Simulation summary

HSE06 gives Ge at the Al position adjacent to Hf at the Al position in α-Al₂O₃ (charge -1, spin 1/2, about C3 symmetry, nucleus: O with 2 Al at 1.78 to 1.79 Å and 1 Hf at 2.00 Å, 2.66 Å from the atom with the most spin, mean of 3 alike) a smallest-magnitude principal value of the ¹⁷O hyperfine tensor of -1.19 MHz, a ¹⁷O HFC principal value A_ii (second largest in magnitude) of -1.31 MHz, a ¹⁷O principal hyperfine coupling constant (largest in magnitude) of -9.82 MHz and a core-polarization contribution to the ¹⁷O isotropic hyperfine coupling constant of 1.87 MHz.
HSE06 predicts that Zn at the Y position in cubic Y₂O₃ in No. 206 (charge 0, spin 1/2, on the Y site with 6 O at a mean 2.28 Å, about C1 symmetry, nucleus: O with 3 Y at 2.26 to 2.37 Å, with the most spin) (remark: a lower, rearranged state exists) has a smallest-magnitude principal value of the ¹⁷O hyperfine tensor of 79.8 MHz, a ¹⁷O HFC principal value A_ii (second largest in magnitude) of 81.2 MHz, a ¹⁷O principal hyperfine coupling constant (largest in magnitude) of -287 MHz and a core-polarization contribution to the ¹⁷O isotropic hyperfine coupling constant of 104 MHz.